First-principles data

With rev-vdW-DF2 with HSE06 band edges, we obtain for Rh substituting for Ge (Rh_Ge) in Ge4Se3S (No. 2) (chemically ordered alloy, 2i position bonded to 1 sulfur and 2 selenium atoms at 2.53 Å on average, referenced to the pure elemental phases) (remark: a lower state may be missing; not checked against measurements) a formation energy with Fermi level in mid gap of 0.83 eV and a most stable charge with Fermi level in mid gap of -1 e.
With DFT-r2SCAN, we obtain for P transport along the Σ9 (221) symmetric [1-10]-tilt grain boundary in face-centered cubic Ir (remark: this method missed its lab check) an energy of the substitutional P above the most stable state of P there of 0.60 eV, an energy of the pair of substitutional P and a vacancy on Ir sites above the most stable state of P there of 1.39 eV and an energy of the P interstitial or interstitialcy above the most stable state of P there of 0.00 eV.